Au4Bi2Sb3 (P63/mmc), (0001) face; r2SCAN+D4; E_surf 0.4 J/m²
Ba4Zn4Ge19 (I-43m), (100) face; r2SCAN; WF 3.7 eV
CsNaLu2Te4 (Cmcm), (001) surface; HSE06, as a correction to r2SCAN+rVV10 (remark: about 0.7 eV more on a face of like energy); ionization energy (HSE06) 3.91 eV; HSE06 electron affinity of the most stable surface 2.11 eV
CuSe (P63mc); r2SCAN; crystal density 5.90 g cm⁻³; formation energy ΔEcp relative to the most competing phases 31 meV atom⁻¹; atomization energy per atom 3.39 eV atom⁻¹; DOS at the Fermi level 0.73 per eV per atom; vs experiment: CuSe (P63/mmc): cohesive energy 603 kJ/mol (heats of formation); CuSe (klockmannite, P63/mmc): density 6.12 g/cm³ (calculated from X-ray cell)